Computed values

MgZnHgO3 in No. 10, -1% [001] uniaxial strain by DFT (PBEsol) (remark: doubtful) => ε(0) 15.1
SrGeSO6 in No. 149 by DFT (PBEsol) => ε(0) 10.6
YAgSSe in No. 166 by r2SCAN+D3(BJ)-ATM => ε(0) 18.6
ScAgMo2O8 in I-4m2, at 7.5 GPa by DFT (PBEsol) (remark: doubtful) => ε(0) 13.6